{"compound": "individual titanium atom adsorbed on the (111) surface of aluminum under an equibiaxial compressive strain of 1.5%", "method": "transition-state theory on RPBE with r²SCAN+rVV10's prefactor", "remark": "not checked against measurements; only a scale, as the barrier is under 3 kT", "single-path hopping rate in the most favorable direction at 250 °C [s⁻¹]": 1.8e+11, "single-path hopping rate in the most favorable direction at 400 °C [s⁻¹]": 3.3e+11}
{"compound": "single Co adatom on Ta(110) with 0.25 ML Si substituted into the top layer", "method": "transition-state theory on r²SCAN+rVV10", "remark": "not checked against measurements; the adatom is metastable, as it's lower once it enters or rearranges the surface; probably depends on the cell's size; the added element's arrangement is assumed", "single-path hopping rate in the most favorable direction at 25 °C [s⁻¹]": 6.9e-09, "single-path hopping rate in the most favorable direction at 100 °C [s⁻¹]": 0.00012, "single-path hopping rate in the most favorable direction at 250 °C [s⁻¹]": 7.6, "single-path hopping rate in the most favorable direction at 400 °C [s⁻¹]": 3600}
{"compound": "Au single adatom on one-layer WS₂, 1.5% biaxial stretch", "method": "transition-state theory on rev-vdW-DF2", "remark": "the same calculation in r2SCAN+rVV10 missed its lab check on barriers; the prefactor is assumed, and may be tenfold off; only a scale, as the barrier is under 3 kT", "single-path hopping rate in the most favorable direction at 25 °C [s⁻¹]": 5.6e+11, "single-path hopping rate in the most favorable direction at 100 °C [s⁻¹]": 1.1e+12, "single-path hopping rate in the most favorable direction at 250 °C [s⁻¹]": 2.8e+12, "single-path hopping rate in the most favorable direction at 400 °C [s⁻¹]": 4.8e+12}
{"compound": "isolated Zn adatom on F-passivated Si(111) with one F per top-layer Si atom", "method": "transition-state theory on PBEsol", "remark": "the same calculation in r2SCAN+rVV10 missed its lab check on barriers; an idealized termination; the prefactor is assumed, and may be tenfold off; only a scale, as the barrier is under 3 kT", "single-path hopping rate in the most favorable direction at 25 °C [s⁻¹]": 4.2e+12, "single-path hopping rate in the most favorable direction at 100 °C [s⁻¹]": 5.7e+12, "single-path hopping rate in the most favorable direction at 250 °C [s⁻¹]": 8.7e+12, "single-path hopping rate in the most favorable direction at 400 °C [s⁻¹]": 1.2e+13}